DFT results

The reaction C4H12NOSi* + H* → C4H13NOSi at a full inhibitor layer of bis(dimethylamino)dimethylsilane (bound by SiMe2(NMe2)2 + H* → SiC4H12N* + C2H7N; 2.8 per nm²) on OH-covered wurtzite CoO(0001) (5.7 bridging OH/nm²) as a model for the native oxide on Co (1.40 nm² cell) was studied in r2SCAN+rVV10 (remark: this method missed its lab check on layers' densities and losses; the saddle may be that of another motion), where its energy barrier equals 1.81 eV. Within RPBE//r2SCAN+rVV10, the reaction F* + MoOCl4 → Cl* + MoOFCl3 on TiN(111) surface with 1 ML of F at the lattice positions of the next N layer (0.93 nm² cell) (remark: r2SCAN+rVV10 missed its lab check on barriers; a lower path may exist; a structure isn't fully relaxed; includes a rearrangement of the surface; its electronic state is in doubt; other bonds change too; the path was followed in a higher electronic state; the saddle may be that of another motion) is found to have an E$_{TS}$ − E$_{IS}$, with the adsorbed state as initial state (IS) of 0.57 eV. Within optB88-vdW//r2SCAN+rVV10, the reaction Ru(C6H6)(chd·H)* + H2 → RuH(C6H6)(chd·H)* + H* (with that H on an atom that held the fragment) on amorphous HfO$_{2}$ (6.7 OH per nm²) after chemisorption of Ru(C$_{6}$H$_{6}$)(chd) as O-Ru(C$_{6}$H$_{6}$)(chd·H)* at O-H* sites, with no ligand released (1.19 nm² cell) (remark: not checked against measurements; a barrierless path may exist; a lower path may exist; one patch of a glass that a learned potential made) is found to have an E$_{TS}$ − E$_{IS}$, with the adsorbed state as initial state (IS) of 1.89 eV and an apparent activation energy relative to the separated reactants of 1.73 eV. The reaction Ru(dmpd)* + H2 → RuH* + Hdmpd on amorphous WO3 with 4.1 OH per nm² (a model of tungsten's native oxide), carrying the product of O-H* + Ru(dmpd)2 → O-Ru(dmpd)* + Hdmpd (1.46 nm² cell) was studied in r2SCAN+rVV10 (remark: not checked against measurements; one patch of a glass that a learned potential made; the precursor's own reaction is doubtful), where its E$_{TS}$ − E$_{IS}$, with the adsorbed state as initial state (IS) equals 0.36 eV, its apparent activation energy relative to the separated reactants equals -0.20 eV and its ΔE$_{r}$ for forming the adsorbed products from the non-interacting reactants equals -0.38 eV. The reaction C5H7O2* + H2O → Hacac + OH* at a full inhibitor layer of acetylacetone (enol) (bound by Hacac → C5H7O2* + ½ H2; 2.4 per nm²) on bare Pt(111) (1.67 nm² cell) was studied in r2SCAN+rVV10 (remark: this method missed its lab check on layers' densities and losses; a higher saddle may lie on the way), where its E$_{TS}$ − E$_{IS}$, with the adsorbed state as initial state (IS) equals 1.53 eV and its apparent activation energy relative to the separated reactants equals 1.07 eV. The reaction O-H* + Hf(MeCp)2Me(OMe) → O-Hf(MeCp)2Me* + MeOH (Hf(MeCp)2Me(OMe) = methoxo(methyl)bis(methylcyclopentadienyl)hafnium) on OH-passivated 4H-SiC(0001) (one Si–OH bond per topmost Si) (0.98 nm² cell) was studied in optB88-vdW//r2SCAN+rVV10 (remark: r2SCAN+rVV10 missed its lab check on barriers; on the hexagonally stacked one of this polytype's two terraces), where its E$_{TS}$ − E$_{IS}$, with the adsorbed state as initial state (IS) equals 1.61 eV and its apparent activation energy relative to the separated reactants equals 0.58 eV. The reaction MoOCl4 → MoOCl3* + Cl* on Ru(0001) with 1 ML of H in fcc hollow sites (1.01 nm² cell) was studied in r2SCAN+rVV10 (remark: this method missed its lab check on barriers; crowded by its periodic images; the adsorbed molecule is an ion; the saddle may be that of another motion), where its E$_{TS}$ − E$_{IS}$, with the adsorbed state as initial state (IS) equals 0.56 eV. Within rev-vdW-DF2//r2SCAN+rVV10, the reaction F* + Hf(MeCp)2Me(OMe) → Me* + Hf(MeCp)2F(OMe) (Hf(MeCp)2Me(OMe) = methoxo(methyl)bis(methylcyclopentadienyl)hafnium) on F-terminated amorphous Al$_{2}$O$_{3}$ (7.2 F nm⁻²) (2.22 nm² cell) (remark: r2SCAN+rVV10 missed its lab check on barriers; a lower path may exist; an unconfirmed saddle; one patch of a glass that a learned potential made; the slab has a lower form) is found to have an E$_{TS}$ − E$_{IS}$, with the adsorbed state as initial state (IS) of 1.49 eV and an apparent activation energy relative to the separated reactants of -0.50 eV. Within rev-vdW-DF2//r2SCAN+rVV10, the reaction [C6H6N]* + MoCl5 → Cl* + [C6H6N]MoCl4 at a full inhibitor layer of aniline (bound by aniline + OH* → C6H6N* + H2O; 3.8 per nm²) on disordered RuO2 layer on Ru(0001), with 3.8 OH per nm² (a model of ruthenium's native oxide) (1.57 nm² cell) (remark: not checked against measurements; a structure isn't fully relaxed; from a constrained structure, not a true saddle; its electronic state is in doubt; one patch of a glass that a learned potential made; the adsorbed precursor is ionized, so this holds only at about one per cell) is found to have an E$_{TS}$ − E$_{IS}$, with the adsorbed state as initial state (IS) of 1.20 eV. Within r2SCAN+rVV10, the reaction O-H* + Ru(PhEt)(Et-chd) → O-Ru(PhEt)(Et-chd·H)* (Ru(PhEt)(Et-chd) = (1-ethyl-1,4-cyclohexadiene)(ethylbenzene)ruthenium) on α-cristobalite SiO$_{2}$(101) with 4.9 Q³ silanols per nm² (1.63 nm² cell) (remark: this method missed its lab check on barriers; a lower path may exist) is found to have an E$_{TS}$ − E$_{IS}$, with the adsorbed state as initial state (IS) of 0.98 eV and an apparent activation energy relative to the separated reactants of -0.03 eV. The reaction O-H* + Ru(tmm)(CO)3 → O-Ru(CO)3(tmm·H)* (Ru(tmm)(CO)3 = tricarbonyl(trimethylenemethane)ruthenium) at a full inhibitor layer of butylphosphonic acid (bound by BuPO3H2 + OH* → PC4H10O3* + H2O; 3.4 per nm²), less one molecule per cell, on a-MoO$_{3}$ surface (4.1 OH nm⁻²) representing the native oxide of molybdenum (1.46 nm² cell) was studied in HSE06-D3(BJ)//r2SCAN+rVV10 (remark: not checked against measurements; a structure isn't fully relaxed; from a constrained structure, not a true saddle; one patch of a glass that a learned potential made; the reference layer relaxed to a lower form), where its E$_{TS}$ − E$_{IS}$, with the adsorbed state as initial state (IS) equals 1.65 eV. Within r2SCAN+rVV10, the reaction Ru(PhEt)* + H2 → Ru(PhEt)(H2) (which leaves the surface, with the co-reactant's H-H bond parted) on amorphous Si3N4 with 4.3 NH2 and 4.3 NH per nm², carrying the product of Ru(PhEt)(Et-chd) → Ru(PhEt)* + Et-chd (1.16 nm² cell) (remark: not checked against measurements; a higher saddle may lie on the way; a lower path may exist; a spin crossing wasn't calculated; includes a rearrangement of the surface; its edge-sharing tetrahedra may be unusually reactive; its electronic state is in doubt; one patch of a glass that a learned potential made; the precursor's own reaction is doubtful; the reference surface relaxed to a lower form; the slab has a lower form; the surface rearranged as it relaxed) is found to have an E$_{TS}$ − E$_{IS}$, with the adsorbed state as initial state (IS) of 0.58 eV. The reaction Si-H* + HfCp(NMe2)3 → Si-Hf(C5H5)(NMe2)2* + HNMe2 (HfCp(NMe2)3 = (cyclopentadienyl)tris(dimethylamido)hafnium) on Si(110) covered by a monolayer of hydrogen (one atom bound to each uppermost Si) (1.25 nm² cell) was studied in HSE06-D3(BJ)//r2SCAN+rVV10 (remark: r2SCAN+rVV10 missed its lab check on barriers; a higher saddle may lie on the way), where its E$_{TS}$ − E$_{IS}$, with the adsorbed state as initial state (IS) equals 0.64 eV and its apparent activation energy relative to the separated reactants equals -0.09 eV. The reaction MoCl5 → MoCl4* + Cl* at a full inhibitor layer of octylphosphonic acid (bound by OctPO3H2 → PC8H18O3* + ½ H2; 5.4 per nm²) on bare W(110) (1.48 nm² cell) was studied in rev-vdW-DF2//r2SCAN+rVV10 (remark: not checked against measurements; an inhibitor lifts off the surface, over an unknown barrier; from a constrained structure, not a true saddle; includes a rearrangement of the surface; the adsorbed precursor is ionized, so this holds only at about one per cell; the inhibitors move aside, over an unknown barrier; the top may be a constrained point on the way into the layer), where its E$_{TS}$ − E$_{IS}$, with the adsorbed state as initial state (IS) equals 2.00 eV. Within rev-vdW-DF2//r2SCAN+rVV10, the reaction Ge-H* + Ru(tmm)(CO)3 → Ge-Ru(CO)3(tmm·H)* (Ru(tmm)(CO)3 = tricarbonyl(trimethylenemethane)ruthenium) on Si$_{0.5}$Ge$_{0.5}$(100)(2×1) at 1 ML H coverage (one H on each dimer atom) (1.22 nm² cell) (remark: r2SCAN+rVV10 missed its lab check on barriers; a higher saddle may lie on the way; an unconfirmed saddle; one random arrangement of the alloy) is found to have an E$_{TS}$ − E$_{IS}$, with the adsorbed state as initial state (IS) of 1.38 eV and an apparent activation energy relative to the separated reactants of 1.00 eV. Within rev-vdW-DF2//r2SCAN+rVV10, the reaction N-H* + MoO2Cl2 → N-MoO2Cl* + HCl on θ-TaN(0001) terminated by a full layer of NH at the next N sites (0.89 nm² cell) (remark: r2SCAN+rVV10 missed its lab check on barriers; crowded by its periodic images; its electronic state is in doubt; the adsorbed molecule is an ion) is found to have an E$_{TS}$ − E$_{IS}$, with the adsorbed state as initial state (IS) of 0.95 eV. The reaction C2H3O2* + H2O → AcOH + OH* at a full inhibitor layer of acetic acid (bound by AcOH → C2H3O2* + ½ H2; 6.8 per nm²) on bare Co(0001) (1.47 nm² cell) was studied in rev-vdW-DF2//r2SCAN+rVV10 (remark: r2SCAN+rVV10 missed its lab check on layers' densities and losses; from a constrained structure, not a true saddle), where its E$_{TS}$ − E$_{IS}$, with the adsorbed state as initial state (IS) equals 0.52 eV and its apparent activation energy relative to the separated reactants equals -0.02 eV. The reaction O-H* + MoCl5 → O-MoCl4* + HCl on hydroxylated wz-ZnO(0001) slab with a bridging OH surface density of 5.6 nm⁻² (1.08 nm² cell) was studied in HSE06-D3(BJ)//r2SCAN+rVV10 (remark: r2SCAN+rVV10 missed its lab check on barriers; a higher saddle may lie on the way; includes a rearrangement of the surface; the polar slab has an unscreened field; the saddle may be that of another motion), where its E$_{TS}$ − E$_{IS}$, with the adsorbed state as initial state (IS) equals 1.73 eV. Within optB88-vdW//r2SCAN+rVV10, the reaction Ru(EtCp)2 → C14H17Ru* + H* (by C-H scission; Ru(EtCp)2 = bis(ethylcyclopentadienyl)ruthenium) at a full inhibitor layer of (dimethylamino)trimethylsilane (bound by SiMe3(NMe2) → SiC5H14N* + ½ H2; 2.0 per nm²) on bare Rh(111) (0.99 nm² cell) (remark: not checked against measurements; crowded by its periodic images; its electronic state is in doubt; r2SCAN+rVV10's magnetism here may be an artefact) is found to have an E$_{TS}$ − E$_{IS}$, with the adsorbed state as initial state (IS) of 1.20 eV. Within optB88-vdW//r2SCAN+rVV10, the reaction Hf(NMe2)4 → C8H23HfN4* + H* (by C-H scission, on the surface's metal atoms; Hf(NMe2)4 = tetrakis(dimethylamido)hafnium) on bare tetragonal W2N(001), of the β-Mo2N type (1.46 nm² cell) (remark: r2SCAN+rVV10 missed its lab check on barriers; its electronic state is in doubt; the slab has a lower form) is found to have an E$_{TS}$ − E$_{IS}$, with the adsorbed state as initial state (IS) of 0.49 eV and an apparent activation energy relative to the separated reactants of -3.64 eV. The reaction Ru(PhEt)(Et-chd) → Ru(PhEt)* + Et-chd* (Ru(PhEt)(Et-chd) = (1-ethyl-1,4-cyclohexadiene)(ethylbenzene)ruthenium) on bare Cu(111) (1.48 nm² cell) was studied in rev-vdW-DF2//r2SCAN+rVV10 (remark: r2SCAN+rVV10 missed its lab check on barriers; a higher saddle may lie on the way; its electronic state is in doubt; the path was followed in a higher electronic state; the saddle covers only part of the step; the saddle may be that of another motion), where its E$_{TS}$ − E$_{IS}$, with the adsorbed state as initial state (IS) equals 1.14 eV and its apparent activation energy relative to the separated reactants equals 0.22 eV. Within RPBE//r2SCAN+rVV10, the reaction MoCl5 → MoCl4* + Cl* on bare β-Mo2N(001) (1.44 nm² cell) (remark: r2SCAN+rVV10 missed its lab check on barriers; its electronic state is in doubt; r2SCAN+rVV10's magnetism here may be an artefact; the slab has a lower form) is found to have an E$_{TS}$ − E$_{IS}$, with the adsorbed state as initial state (IS) of 0.35 eV and an apparent activation energy relative to the separated reactants of -4.06 eV. The reaction Ru(dmbd)(CO)3 → Ru(dmbd)(CO)2* + CO* (Ru(dmbd)(CO)3 = tricarbonyl(2,3-dimethylbutadiene)ruthenium) on bare NiSi(010) slab cut from the Pnma cell with b as its shortest edge (1.13 nm² cell) was studied in rev-vdW-DF2//r2SCAN+rVV10 (remark: r2SCAN+rVV10 missed its lab check on barriers; a lower, reacted state exists; includes a rearrangement of the surface; the slab has a lower form), where its E$_{TS}$ − E$_{IS}$, with the adsorbed state as initial state (IS) equals 0.40 eV. Within r2SCAN+rVV10, the reaction Ru(dmbd)(CO)3 → Ru(dmbd)(CO)2* + CO* (Ru(dmbd)(CO)3 = tricarbonyl(2,3-dimethylbutadiene)ruthenium) on bare NiAl(110) (0.92 nm² cell) (remark: this method missed its lab check on barriers; a higher saddle may lie on the way; the adsorbed molecule has a nearly broken bond) is found to have an E$_{TS}$ − E$_{IS}$, with the adsorbed state as initial state (IS) of 0.00 eV. The reaction C2H5O* → C2H5* + O* at a full inhibitor layer of ethanol (bound by EtOH → C2H5O* + H*; 5.1 per nm²) on clean C54-TiSi$_{2}$(001) surface (1.57 nm² cell) was studied in r2SCAN+rVV10 (remark: this method missed its lab check on layers' densities and losses; a lower path may exist; other bonds change too; the slab has a lower form), where its energy barrier equals 1.71 eV. The reaction Ru(C5H5)* + H2 → RuH* + CpH on amorphous TiO2 with 4.1 OH per nm², carrying the product of O-H* + RuCp2 → O-Ru(C5H5)* + CpH (1.46 nm² cell) was studied in r2SCAN+rVV10 (remark: not checked against measurements; a higher saddle may lie on the way; includes a rearrangement of the surface; one patch of a glass that a learned potential made; the adsorbed and transition states count from slightly different forms of the surface; the reference surface relaxed to a lower form), where its E$_{TS}$ − E$_{IS}$, with the adsorbed state as initial state (IS) equals 1.34 eV. Within rev-vdW-DF2//r2SCAN+rVV10, the reaction Ru(Et-chd)* + H2 → RuH(Et-chd·H)* on amorphous Ta2O5 with 4.7 OH per nm², carrying the product of Ru(PhEt)(Et-chd) → RuC8H12* + C8H10* (and then C8H10 leaves to the gas) (1.27 nm² cell) (remark: not checked against measurements; a barrierless path may exist; a lower path may exist; includes a rearrangement of the surface; one patch of a glass that a learned potential made; the precursor's own reaction is doubtful; the slab has a lower form) is found to have an E$_{TS}$ − E$_{IS}$, with the adsorbed state as initial state (IS) of 0.80 eV. The reaction O-H* + MoF6 → O-MoF5* + HF (with that O pulled off the surface in the product's settled form) on amorphous InGaZnO$_{4}$ with 6.9 OH/nm² (1.16 nm² cell) was studied in rev-vdW-DF2//r2SCAN+rVV10 (remark: r2SCAN+rVV10 missed its lab check on barriers; a lower, reacted state exists; includes a rearrangement of the surface; one patch of a glass that a learned potential made; other bonds change too; the slab has a lower form), where its E$_{TS}$ − E$_{IS}$, with the adsorbed state as initial state (IS) equals 1.02 eV. Within HSE06-D3(BJ)//r2SCAN+rVV10, the reaction MoO2Cl2 → MoO2Cl2* (in which the surface's Ge-Ge bond parts) on germanium (100) surface, 2×1 dimer reconstruction, with one hydrogen atom on each dimer atom (1.28 nm² cell) (remark: r2SCAN+rVV10 missed its lab check on barriers) is found to have an E$_{TS}$ − E$_{IS}$, with the adsorbed state as initial state (IS) of 1.38 eV and an apparent activation energy relative to the separated reactants of 0.71 eV.